r2SCAN+rVV10 run on (110) surface of silicon with every outermost atom terminated by a single hydrogen atom, etch step (*Si)(*SiH)2SiH + F2(g) → (*SiH)2SiHF + *SiF (F2 breaking the Si-Si back bond), simulation box with 1.25 nm² in-plane area finished: outward surface dipole change per cell from before to after the step, with any gas-phase product removed = -0.17 e Å
r2SCAN+rVV10 run on a-Si3N4 with 4.3 NH2/nm² and 4.3 NH/nm², etch step (*N)2SiF2 + H2O(g) → (*N)SiF2(OH) + *NH (H2O breaking the Si-N back bond; once the site has reacted with 1 HF), 1.16 nm² slab cell, reaction at the Si with starting bonds of 1.59 and 1.61 Å to F and 1.73 and 1.75 Å to N, of which the 1.73 Å one is cleaved (remark: its edge-sharing tetrahedra may be unusually reactive; one patch of a glass that a learned potential made; one site of one small amorphous model; the surface is metastable, as it has a lower form) finished: change in outward dipole moment per cell from the initial surface to the adsorbed products = -0.01 e Å
r2SCAN+rVV10 run on (0001)-oriented SiO2 in the α-quartz phase with an uncovered, siloxane-bridged surface, reaction MeOH → OMe* + H* (dissociative adsorption), simulation box cross-sectional area: 1.44 nm2 (remark: the saddle covers only part of the step; the saddle may be that of another motion) finished: Δμ⊥ per cell (TS minus unreacted surface, positive toward vacuum) = 0.27 e Å
r2SCAN+rVV10 run on 2×1-reconstructed silicon (001) surface passivated with hydrogen, reaction SnCl2(g) + H* → SnHCl2* (insertion in a surface bond) at a surface Ge atom next to Ge, simulation box cross-sectional area: 2.36 nm2 finished: Δμ⊥ per cell (TS minus unreacted surface, positive toward vacuum) = -0.51 e Å, Hirshfeld partial charge of the reacting Ge at the TS = 0.07 e, Hirshfeld partial charge of the reacting H at the TS = -0.11 e, Hirshfeld partial charge of the reacting Sn at the TS = 0.29 e, change in the cell's outward dipole (with the products adsorbed, from the surface before the step) = -0.53 e Å